Simulation summary

ordered Sn0.5Si0.25Ge0.25(110) surface in Imm2, 8.3 Å film, hydrogen-capped by WC -> E_vac − E_CBM 3.69 eV
ordered HfSSe0.5Te0.5 in Pm, two-dimensional structure, 2 layers by rev-vdW-DF2 (remark: doubtful) -> E_vac − E_CBM 5.17 eV
brucite-type H2NiO2, two-dimensional structure, 1 layer by PW91 -> E_vac − E_CBM 1.56 eV
RbNaTiF6 in F-43m, (110) surface, 12.0 Å film by r2SCAN -> E_vac − E_CBM 3.98 eV